[r2SCAN+rVV10] BaB2O4 [R3c], (11-20) surface (remark: perhaps lowered by a distortion): surface energy = 0.85 J/m^2
[r2SCAN meta-GGA] monoclinic Cu7TiTa7TcN16(110) surface [C2/m] (remark: perhaps lowered by a distortion): surface energy = 1.45 J/m^2
[r2SCAN meta-GGA] monoclinic ScTi8O6(201) surface [P2/c]: surface energy = 1.78 J/m^2
[r2SCAN meta-GGA] Chevrel-phase MgMo3Se4(001) surface [P-1]: surface energy = 0.60 J/m^2
[r2SCAN meta-GGA] Mg2Ti5C2N5 [Immm], (010) surface: surface energy = 1.36 J/m^2
[r2SCAN meta-GGA] tetragonal ZnAl3SnN5(100) surface [I-4]: surface energy = 2.76 J/m^2
[r2SCAN meta-GGA] NaTi9Ta3C8O6 [P31m], (0001) surface: surface energy = 0.35 J/m^2
[r2SCAN meta-GGA] Li3Mg2Zn7In3Se2S13 [P1], (-241) surface: surface energy = 0.59 J/m^2
[r2SCAN meta-GGA] hexagonal YHfRe3Os(0001) surface [P6_3mc]: surface energy = 2.65 J/m^2
[r2SCAN+rVV10] IrAsSe [R-3], (01-15) surface (remark: may be polar): surface energy = 1.81 J/m^2
[r2SCAN+rVV10] cubic Sc5Se2S6(211) surface [P4_332]: surface energy = 0.70 J/m^2
[r2SCAN meta-GGA] orthorhombic Ni2ZnGe3(210) surface [C222_1], no spin: surface energy = 1.20 J/m^2
[r2SCAN+rVV10] tetragonal Ag3SbSe4(110) surface [I-42m]: surface energy = 0.40 J/m^2
[r2SCAN meta-GGA] monoclinic Zn24Be7PtTe32(401) surface [C2]: surface energy = 0.32 J/m^2
[r2SCAN meta-GGA] tetragonal Hf2TiSi2(221) surface [P4/mbm]: surface energy = 2.21 J/m^2
[r2SCAN meta-GGA] Rh3In5GaTe [Fmm2], (011) surface: surface energy = 0.95 J/m^2
[r2SCAN meta-GGA] Mo2Tc2C3 [P-6m2], (20-21) surface: surface energy = 3.33 J/m^2
[r2SCAN meta-GGA] melilite-type Y2Be2SiO7(111) surface (remark: may be polar): surface energy = 1.64 J/m^2
[r2SCAN+rVV10] monoclinic BeReON2H(001) surface [Pm]: surface energy = 0.72 J/m^2
[r2SCAN meta-GGA] hexagonal Zn3Ga2N4(0001) surface [P6_3/mmc]: surface energy = 1.37 J/m^2
[r2SCAN meta-GGA] trigonal Co3Be2Al(0001) surface [P-3m1], no spin: surface energy = 3.29 J/m^2
[r2SCAN meta-GGA] ZrTaCo4 [F-43m], (211) surface: surface energy = 2.55 J/m^2
[r2SCAN meta-GGA] spinel MgIn2O4(100) surface [Fd-3m]: surface energy = 1.24 J/m^2
[r2SCAN meta-GGA] Mg3Ni20B6 [Fm-3m], (100) surface, no spin: surface energy = 2.41 J/m^2
[r2SCAN meta-GGA] hexagonal Ba3Sc2Te2O12(10-10) surface [P-6m2]: surface energy = 0.83 J/m^2
[r2SCAN+rVV10] monoclinic ZnBe4Se5(10-3) surface [P2_1]: surface energy = 0.61 J/m^2
[r2SCAN+rVV10] cubic RbNbO3(210) surface: surface energy = 0.94 J/m^2
[r2SCAN meta-GGA] monoclinic ZnZrSn5O13(201) surface [C2/m]: surface energy = 1.44 J/m^2
[r2SCAN meta-GGA] Tl3VO4 [P63], (21-30) surface: surface energy = 0.17 J/m^2
[r2SCAN+rVV10] hcp Cd(0001) surface: surface energy = 0.50 J/m^2 [measured: Cd (phase not stated): mean surface energy 0.67 J/m² (573 K)]
[r2SCAN meta-GGA] In3Ti8O17 [C2/m], (100) surface: surface energy = 0.40 J/m^2
[r2SCAN+rVV10] InTh4Te3 [Im-3m], (110) surface: surface energy = 1.00 J/m^2